First-principles data

Formula	Symmetry	Theory	Result
ScSbTe	I4/mmm, tetragonal	r²SCAN+rVV10	Sc 3d orbital occupancy per atom 1.8; occupied Sc 3d band centre relative to EF -2.20 eV; Sb 5s orbital occupancy per atom 1.7; occupied Sb 5s band centre relative to EF -9.43 eV; Sb 5p orbital occupancy per atom 3.5; Te 5s orbital occupancy per atom 1.8
Y2Au4ZnGa3	P-4m2	r²SCAN	Y 4d orbital occupancy per atom 2.0; occupied Y 4d band centre relative to EF -2.35 eV; Au 5d orbital occupancy per atom 9.6; occupied Au 5d band centre relative to EF -5.27 eV; Zn 3d orbital occupancy per atom 10; occupied Zn 3d band centre relative to EF -7.47 eV
PdAgAu14	Amm2	r²SCAN	Pd 4d orbital occupancy per atom 9.5; occupied Pd 4d band centre relative to EF -2.07 eV; Ag 4d orbital occupancy per atom 9.9; occupied Ag 4d band centre relative to EF -4.41 eV; Au 5d orbital occupancy per atom 9.8; occupied Au 5d band centre relative to EF -4.20 eV
NaAcMo2O8	I-4	r²SCAN	Ac 6d orbital occupancy per atom 1.0; barycentre of the filled part of the Ac 6d band referenced to the valence band edge Ev -2.72 eV; Ac 5f orbital occupancy per atom 0.4; barycentre of the filled part of the Ac 5f band referenced to the valence band edge Ev -2.00 eV; Mo 4d orbital occupancy per atom 3.4; barycentre of the filled part of the Mo 4d band referenced to the valence band edge Ev -3.53 eV
YPt₃Al₉	R32, rhombohedral	r²SCAN	Y 4d orbital occupancy per atom 2.4; occupied Y 4d band centre relative to EF -2.51 eV; Pt 5d orbital occupancy per atom 9.0; occupied Pt 5d band centre relative to EF -4.86 eV; Al 3p orbital occupancy per atom 2.2; occupied Al 3p band centre relative to EF -3.87 eV
C₁₆H₁₆N₂O₃	P1̄, triclinic	r²SCAN+rVV10	N 2p orbital occupancy per atom 3.3; barycentre of the filled part of the N 2p band referenced to the valence band edge Ev -5.56 eV
elemental bismuth-II	-	r²SCAN+rVV10	Bi 6s orbital occupancy per atom 1.9; occupied Bi 6s band centre relative to EF -10.84 eV; Bi 6p orbital occupancy per atom 3.1; occupied Bi 6p band centre relative to EF -2.66 eV
Sr3In4Bi4	Immm	r²SCAN+rVV10	In 5s orbital occupancy per atom 1.4; occupied In 5s band centre relative to EF -4.98 eV; In 5p orbital occupancy per atom 1.9; Bi 6s orbital occupancy per atom 1.8; occupied Bi 6s band centre relative to EF -10.85 eV; Bi 6p orbital occupancy per atom 3.9
CaYAsS	R3m, rhombohedral	r²SCAN	Y 4d orbital occupancy per atom 1.8; As 4s orbital occupancy per atom 1.6; barycentre of the filled part of the As 4s band referenced to the valence band edge Ev -9.65 eV; As 4p orbital occupancy per atom 4.4; barycentre of the filled part of the As 4p band referenced to the valence band edge Ev -1.43 eV; S 3p orbital occupancy per atom 5.1
MoCr₄Pt	F4̄3m, cubic	r²SCAN	Mo 4d orbital occupancy per atom 5.3; occupied Mo 4d band centre relative to EF -2.29 eV; Cr 3d orbital occupancy per atom 5.1; occupied Cr 3d band centre relative to EF -2.25 eV; Pt 5d orbital occupancy per atom 8.8; occupied Pt 5d band centre relative to EF -4.22 eV
Ba₂VO₂F₅	P1̄, triclinic	r²SCAN	F 2p orbital occupancy per atom 5.7; barycentre of the filled part of the F 2p band referenced to the valence band edge Ev -2.06 eV
La₄Rh₃Ga₁₆	P4/mmm, tetragonal	r²SCAN	La 5d orbital occupancy per atom 2.5; occupied La 5d band centre relative to EF -2.63 eV; La 4f orbital occupancy per atom 0.2; occupied La 4f band centre relative to EF -1.53 eV; Rh 4d orbital occupancy per atom 8.3; occupied Rh 4d band centre relative to EF -2.75 eV
La₄Ni₂Ga₅	P2/m, monoclinic	r²SCAN	Ga 4s orbital occupancy per atom 1.1; occupied Ga 4s band centre relative to EF -6.22 eV; Ga 4p orbital occupancy per atom 2.1; occupied Ga 4p band centre relative to EF -2.01 eV
BaZn2V2O8	R-3	r²SCAN	O 2p orbital occupancy per atom 5.0; barycentre of the filled part of the O 2p band referenced to the valence band edge Ev -2.40 eV
CaPd₄As₂	P4₂/mnm, tetragonal	r²SCAN	Pd 4d orbital occupancy per atom 9.2; occupied Pd 4d band centre relative to EF -3.21 eV; As 4s orbital occupancy per atom 1.7; occupied As 4s band centre relative to EF -11.85 eV; As 4p orbital occupancy per atom 3.8; occupied As 4p band centre relative to EF -4.20 eV
InB4O7	Pmn21	r²SCAN	In 5s orbital occupancy per atom 1.1; barycentre of the filled part of the In 5s band referenced to the valence band edge Ev -3.11 eV; In 5p orbital occupancy per atom 0.7; barycentre of the filled part of the In 5p band referenced to the valence band edge Ev -4.56 eV; B 2p orbital occupancy per atom 1.1; barycentre of the filled part of the B 2p band referenced to the valence band edge Ev -8.12 eV
ScMgTi₂N	P4/mmm, tetragonal	r²SCAN	Sc 3d orbital occupancy per atom 2.0; occupied Sc 3d band centre relative to EF -1.71 eV; Ti 3d orbital occupancy per atom 2.9; occupied Ti 3d band centre relative to EF -1.58 eV; N 2p orbital occupancy per atom 4.2; occupied N 2p band centre relative to EF -4.94 eV
Zr₆PtSb₂	P6̄2m, hexagonal	r²SCAN	Zr 4d orbital occupancy per atom 3.1; occupied Zr 4d band centre relative to EF -1.79 eV; Pt 5d orbital occupancy per atom 8.7; occupied Pt 5d band centre relative to EF -4.35 eV; Sb 5s orbital occupancy per atom 1.5; occupied Sb 5s band centre relative to EF -10.23 eV
NaPb₂InCl₆	R3, rhombohedral	r²SCAN+rVV10	Cl 3p orbital occupancy per atom 5.5; barycentre of the filled part of the Cl 3p band referenced to the valence band edge Ev -2.59 eV
Ba₃Sr₂Sb₃	P6₃/mcm, hexagonal	r²SCAN+rVV10	Ba 5p orbital occupancy per atom 6.0; barycentre of the filled part of the Ba 5p band referenced to the valence band edge Ev -13.97 eV; Sb 5s orbital occupancy per atom 1.8; barycentre of the filled part of the Sb 5s band referenced to the valence band edge Ev -8.57 eV; Sb 5p orbital occupancy per atom 4.9; barycentre of the filled part of the Sb 5p band referenced to the valence band edge Ev -1.77 eV
Fr₂TlLuF₆	Fm3̄m, cubic	r²SCAN	Lu 4f orbital occupancy per atom 14; barycentre of the filled part of the Lu 4f band referenced to the valence band edge Ev -1.20 eV; F 2p orbital occupancy per atom 5.7; barycentre of the filled part of the F 2p band referenced to the valence band edge Ev -2.80 eV
Sr₃InGa	C2/m, monoclinic	r²SCAN	Ga 4p orbital occupancy per atom 3.0; occupied Ga 4p band centre relative to EF -1.31 eV
V₃Cr₈Al	P3m1, trigonal	r²SCAN	V 3d orbital occupancy per atom 3.8; occupied V 3d band centre relative to EF -1.71 eV; Cr 3d orbital occupancy per atom 5.2; occupied Cr 3d band centre relative to EF -2.11 eV; Al 3p orbital occupancy per atom 2.4; occupied Al 3p band centre relative to EF -3.31 eV
Ba3Lu2O5S	P4/mmm	r²SCAN	O 2p orbital occupancy per atom 5.1; barycentre of the filled part of the O 2p band referenced to the valence band edge Ev -2.31 eV; S 3p orbital occupancy per atom 5.3; barycentre of the filled part of the S 3p band referenced to the valence band edge Ev -0.71 eV
Ba₂Bi₂O₂Se₃	C2/m, monoclinic	r²SCAN+rVV10	Ba 5p orbital occupancy per atom 5.9; barycentre of the filled part of the Ba 5p band referenced to the valence band edge Ev -11.81 eV; Bi 6s orbital occupancy per atom 1.8; barycentre of the filled part of the Bi 6s band referenced to the valence band edge Ev -9.63 eV; Bi 6p orbital occupancy per atom 1.9; barycentre of the filled part of the Bi 6p band referenced to the valence band edge Ev -3.42 eV
FePCl₈	Pbcm, orthorhombic	r²SCAN+U+rVV10	Fe 3d orbital occupancy per atom 5.8; barycentre of the filled part of the Fe 3d band referenced to the valence band edge Ev -5.03 eV; P 3p orbital occupancy per atom 2.5; Cl 3p orbital occupancy per atom 5.3; barycentre of the filled part of the Cl 3p band referenced to the valence band edge Ev -2.35 eV
La₄Pd₂In₅	P2/m, monoclinic	r²SCAN	La 5d orbital occupancy per atom 2.1; occupied La 5d band centre relative to EF -2.11 eV; La 4f orbital occupancy per atom 0.2; occupied La 4f band centre relative to EF -1.55 eV; Pd 4d orbital occupancy per atom 9.2; occupied Pd 4d band centre relative to EF -3.37 eV
Ba₂Au₄BiSb₃	P4̄m2, tetragonal	r²SCAN+rVV10	Ba 5p orbital occupancy per atom 6.0; occupied Ba 5p band centre relative to EF -13.91 eV; Au 5d orbital occupancy per atom 9.7; occupied Au 5d band centre relative to EF -4.84 eV; Bi 6s orbital occupancy per atom 1.9; occupied Bi 6s band centre relative to EF -11.18 eV
Y₆GaP₂S₃	C2/m, monoclinic	r²SCAN	Y 4d orbital occupancy per atom 2.0; Ga 4s orbital occupancy per atom 1.2; occupied Ga 4s band centre relative to EF -6.05 eV; Ga 4p orbital occupancy per atom 2.4; occupied Ga 4p band centre relative to EF -1.15 eV; P 3p orbital occupancy per atom 4.0
TiNbNiAu	P4mm	r²SCAN	Au 5d orbital occupancy per atom 9.5; occupied Au 5d band centre relative to EF -5.49 eV
ZrNbAu₂Ge₄	P4mm, tetragonal	r²SCAN	Zr 4d orbital occupancy per atom 3.2; occupied Zr 4d band centre relative to EF -2.42 eV; Nb 4d orbital occupancy per atom 4.4; occupied Nb 4d band centre relative to EF -2.56 eV; Au 5d orbital occupancy per atom 9.6; occupied Au 5d band centre relative to EF -5.08 eV
Ba₂HCl₃	Ibam, orthorhombic	r²SCAN+rVV10	Ba 5p orbital occupancy per atom 6.0; barycentre of the filled part of the Ba 5p band referenced to the valence band edge Ev -11.37 eV; H 1s orbital occupancy per atom 1.7; barycentre of the filled part of the H 1s band referenced to the valence band edge Ev -0.19 eV; Cl 3p orbital occupancy per atom 5.8; barycentre of the filled part of the Cl 3p band referenced to the valence band edge Ev -2.23 eV